Computed values

Cs3Cd2Br5Cl2 (I4/mmm); r2SCAN+rVV10; calculated band gap: 2.26 eV
barium cerium vanadium oxide BaCeV2O8 (P-3m1); r2SCAN; formation energy: -3.03 eV per atom
La-Mg-Ir-Sn compound La2MgIr3Sn4 (P-4m2); r2SCAN; mean Bader charge (La): 1.60 e; mean Bader charge (Mg): 1.54 e; mean Bader charge (Ir): -1.56 e; mean Bader charge (Sn): -0.01 e
Br6GeSmTl (P312); r2SCAN+rVV10; mean electron effective mass: 1.30 electron masses